Calculated properties

* ordered Rb2S0.5Se0.5 in P4/mmm: DFT-PBEsol electron effective mass 0.32 mₑ
* Ga6P3AsSb2 in P3m1, neutral Sb vacancy (site 2 of 2), 36-atom cell: DFT-PBEsol (remark: doubtful) maximum spin magnetic moment on a single atom 0.033 μ_B
* MnGaAlO4 in Cmcm, neutral Ga-on-Mn antisite, 28-atom cell: B1WC (remark: not the ground state; doubtful: the moment doesn't fit the electron count, so bands are partly filled on this k-mesh) computed largest spacing between adjacent energy levels near the Fermi level 1.117 eV, computed energy gap between occupied and unoccupied states 0.000 eV, M_tot per cell 15 μ_B, maximum spin magnetic moment on a single atom 4.569 μ_B
* LaPdCuZn in R3m, neutral Zn vacancy, 32-atom cell, from the pure elements: DFT-HSE06 (remark: doubtful: it includes the strain energy of another functional's geometry) formation energy E_f 1.32 eV
* Al5Pt2Co2Ru in Amm2: DFT-HSE06 computed energy gap 0.00 eV
* CrMoCN in P3m1, (11-20) surface, 4.2 Å film: DFT-HSE06 workfunction 4.21 eV
* Zn2TlCsSb2 in P-3m1, (11-20) facet, 6.8 Å thick: DFT-HSE06 surface energy σ 0.34 J m-2
* Ge2Si5C in Cm: PET-OMat-S (machine-learned potential) average volume per atom 19.3 Å³ per atom
* Ag3Au in I4/mmm, Hg incorporated on the Au sublattice (HgAu), site fraction 1/8: AM05 (remark: doubtful: it includes the strain energy of another functional's geometry) ΔE_sub 0.04 eV
* FeTlSe2 in C2/m, (100) facet, 10.3 Å thick: DFT-r2SCAN (remark: not the ground state; doubtful) nearest-neighbor distance averaged over all atoms 2.440 Å, slab thickness d between the centres of the outermost atoms 9.215 Å, separation of the closest pair of atoms 2.230 Å
* ZrY2O5 in C2/c, Cl incorporated on the O sublattice (ClO) (site 3 of 3), site fraction 1/20: DFT (LDA) (remark: doubtful: it includes the strain energy of another functional's geometry) ΔE_sub 4.52 eV
* VZnO3 in P-1: PET-OMat-S (machine-learned potential) (remark: without LO-TO splitting) ω_max(Γ) 841 cm⁻¹
* InCdZn6Ca8 in Cmmm: DFT-PBEsol average volume per atom 24.5 Å³ per atom
* monoclinic InVO4 in C2/m, Hf substituting for In (site 2 of 2), 1 in 4: DFT-r2SCAN (remark: doubtful) ΔE_sub -4.64 eV
* AlNaI4 in I-4: PBEsol+D3(BJ) electron effective mass 0.45 mₑ
* Ga4CuPd3Y2 in P-4m2, neutral vacant Pd site (VPd) (4-fold site), 30-atom supercell, elemental reference states: DFT-PBEsol formation energy E_f 1.45 eV
* ZrTa3Pt2Ge4 in Cm: DFT-r2SCAN average volume per atom 16.8 Å³ per atom
* MoKPO5Cl in P4/nmm: r2SCAN+rVV10 average volume per atom 16.7 Å³ per atom
* UO3 in P212121, (100) surface, 5.2 Å film: PBEsol+U surface energy σ 0.45 J m-2
* AgAu3 in P63/mmc, neutral vacant Au site (VAu), 24-site supercell, μ_Ag at the Ag-rich limit: DFT-r2SCAN formation energy E_f 0.71 eV
* Ni2HfTe3 in C2/m, (110) facet, 11.2 Å thick: DFT-HSE06 computed energy gap 0.00 eV
* Al8CuRu3 in Immm, (010) facet, 12.5 Å thick: HISS workfunction 3.29 eV
* Zr3Ge in P1, neutral Zr self-interstitial (Zr_i), 32 atoms per supercell: DFT-HSE06 mean density of states in a window of roughly ±0.4 eV centred on E_F 0.652 states/eV per atom
* NiIrSi in P4/nmm: DFT (LDA) (remark: doubtful: it includes the strain energy of another functional's geometry) formation enthalpy -0.53 eV atom⁻¹